Crystal & Case & Functional & Remark & Result \\
\hline
low-density a-InGaZnO4 (ρ = 4.75 g/cm³) & In atom (with a share of the trapped electrons; neighbours O at 2.28 and 2.30 Å; nearest metal Zn at 3.41 Å; 3.56 Å from the defect) at interstitial H (charge -1; as a hydroxyl; nearest metals Ga at 2.3 Å, In at 2.6 Å, Zn at 3.0 Å, Ga at 3.1 Å and In at 3.1 Å) & DFT (r2SCAN) & such values missed their lab check, which had only other elements; a learned potential made the glass; metals trap two of the electrons, and in HSE06 such forms are almost never as stable as charge +1 & quadrupole coupling constant C_Q of ¹¹⁵In 304 MHz; EFG asymmetry parameter η 0.24 \\
amorphous In-Ga-Zn-O (In:Ga:Zn = 3:1:1) & In atom (bonded to 5 O; 3.55 Å from the defect) at an O vacancy holding two H (charge 0; as two H on metals; the missing O was bonded to 2 In and 2 Zn; nearest metals Zn at 1.9 Å, In at 2.2 Å, Zn at 2.5 Å, In at 2.5 Å and Zn at 3.0 Å) & DFT (r2SCAN) & such values missed their lab check, which had only other elements; a learned potential made the glass & quadrupole coupling constant C_Q of ¹¹⁵In 144 MHz; EFG asymmetry parameter η 0.15 \\
indium gallium oxide (amorphous, 1 In per 1 Ga) & In atom (bonded to 6 O; 2.66 Å from the defect) at interstitial H (charge +1; as a hydroxyl; nearest metals In at 2.7 Å, In at 2.7 Å, Ga at 2.8 Å, In at 2.8 Å and In at 2.9 Å) & DFT (r2SCAN) & such values missed their lab check, which had only other elements; a learned potential made the glass; includes a lasting rearrangement of the glass & quadrupole coupling constant C_Q of ¹¹⁵In -220 MHz; EFG asymmetry parameter η 0.83 \\
am-In2O3 & In atom (with a share of the trapped electrons; neighbours O at 2.15, 2.23, 2.24, 2.36 and 2.36 Å; nearest metal In at 2.85 Å; 3.03 Å from the defect) at interstitial H (charge -1; as a hydroxyl; nearest metals In at 2.2 Å, In at 2.4 Å, In at 2.5 Å, In at 3.0 Å and In at 3.4 Å) & HSE06 on r²SCAN geometries & such values missed their lab check, which had only other elements; a learned potential made the glass; it may ionize in a larger cell; metals trap two of the electrons, and in HSE06 such forms are almost never as stable as charge +1 & quadrupole coupling constant C_Q of ¹¹⁵In -64 MHz; EFG asymmetry parameter η 0.75 \\
indium gallium oxide (amorphous, 2 In per 1 Ga) & In atom (bonded to 6 O at 2.13 to 2.44 Å), non-defective cell, melt-quench realization 1 & DFT (r2SCAN) & such values missed their lab check, which had only other elements; a learned potential made the glass & quadrupole coupling constant C_Q of ¹¹⁵In 190 MHz; EFG asymmetry parameter η 0.85 \\
amorphous In-Ga-Zn-O (In:Ga:Zn = 1:1:2) & In atom (bonded to 6 O at 2.13 to 2.40 Å), non-defective cell, melt-quench realization 2 & LAK on r²SCAN geometries & such values missed their lab check, which had only other elements; a learned potential made the glass; the sign means little, as η is near 1 & quadrupole coupling constant C_Q of ¹¹⁵In 189 MHz \\
amorphous In-Ga-Zn-O (In:Ga:Zn = 2:1:1) & In atom (bonded to 5 O; to 6 O without the defect; 2.60 Å from the defect) at an O vacancy holding one H (charge -1; as H on metal; the missing O was bonded to 3 In and 1 Zn; nearest metals Ga at 1.6 Å, In at 1.7 Å, In at 2.4 Å, Zn at 3.0 Å and In at 3.6 Å) & DFT (r2SCAN) & such values missed their lab check, which had only other elements; a learned potential made the glass; metals trap two of the electrons, and in HSE06 such forms are almost never as stable as charge +1; the sign means little, as η is near 1 & quadrupole coupling constant C_Q of ¹¹⁵In -188 MHz; EFG asymmetry parameter η 0.97 \\
amorphous In-Ga-Zn-O (In:Ga:Zn = 4:1:1) & In atom (bonded to 5 O and 1 H; to 6 O without the defect; 2.14 Å from the defect) at an O vacancy holding one H (charge +1; as H on metal; the missing O was bonded to 3 In and 1 Ga; nearest metals In at 2.2 Å, In at 2.2 Å, In at 2.3 Å, Ga at 2.4 Å and In at 3.1 Å) & HSE06 on r²SCAN geometries & such values missed their lab check, which had only other elements; a learned potential made the glass & quadrupole coupling constant C_Q of ¹¹⁵In -142 MHz \\
amorphous In-Ga-Zn-O (In:Ga:Zn = 10:1:1) & In atom (bonded to 5 O; to 6 O without the defect; 3.17 Å from the defect) at an O vacancy (charge +2; the missing O was bonded to 3 In; nearest metals In at 2.3 Å, In at 2.3 Å, In at 2.5 Å, In at 3.1 Å and In at 3.2 Å) & DFT (r2SCAN) & such values missed their lab check, which had only other elements; a learned potential made the glass & quadrupole coupling constant C_Q of ¹¹⁵In 185 MHz; EFG asymmetry parameter η 0.61 \\
amorphous In-Zn oxide (In:Zn = 5:1) & In atom (bonded to 4 O; to 6 O without the defect; 2.79 Å from the defect) at an O vacancy holding one H (charge +1; as H on metal; the missing O was bonded to 3 In and 1 Zn; nearest metals In at 2.0 Å, Zn at 2.5 Å, In at 2.6 Å, In at 2.8 Å and In at 3.0 Å) & LAK on r²SCAN geometries & such values missed their lab check, which had only other elements; a learned potential made the glass & quadrupole coupling constant C_Q of ¹¹⁵In 355 MHz \\
amorphous In-Ga-Zn-O (In:Ga:Zn = 2:1:3) & In atom (bonded to 5 O at 2.14 to 2.28 Å), non-defective cell, melt-quench realization 1 & r²SCAN with semicore states & such values missed their lab check, which had only other elements; a learned potential made the glass & quadrupole coupling constant C_Q of ¹¹⁵In 237 MHz \\
amorphous In-Ga-Zn-O (In:Ga:Zn = 5:1:3) & In atom (neighbours O at 2.11, 2.17, 2.17, 2.20 and 2.32 Å; H at 1.88 Å; nearest metal Ga at 3.11 Å; 1.88 Å from the defect) at interstitial H (charge -1; as H on metal; nearest metals In at 1.9 Å, In at 2.1 Å, Ga at 2.2 Å, Zn at 3.0 Å and Zn at 3.1 Å) & HSE06 on r²SCAN geometries & such values missed their lab check, which had only other elements; a learned potential made the glass; usually not the lowest form at this charge & quadrupole coupling constant C_Q of ¹¹⁵In -197 MHz; EFG asymmetry parameter η 0.41 \\
amorphous In-Ga-Zn-O (In:Ga:Zn = 2:1:2) & In atom (bonded to 5 O at 2.04 to 2.36 Å), non-defective cell, melt-quench realization 3 & HSE06 on r²SCAN geometries & such values missed their lab check, which had only other elements; a learned potential made the glass & quadrupole coupling constant C_Q of ¹¹⁵In -206 MHz \\